With EAM (force field), we obtain for 2H-gold a bulk elastic modulus of 166 GPa. In experiments on Au (fcc, Fm-3m), the bulk modulus is 173 GPa.
With PET-OMat-S (machine-learned potential), we obtain for CsP2BiSe6 [P2_1, no. 4] a bulk elastic modulus of 10 GPa.
With PW91, we obtain for half-Heusler HfNiSi a bulk elastic modulus of 159 GPa.
With r²SCAN, we obtain for alpha-quartz silica a bulk elastic modulus of 38 GPa. As measured, it has a bulk modulus of 36.5 GPa (quartz).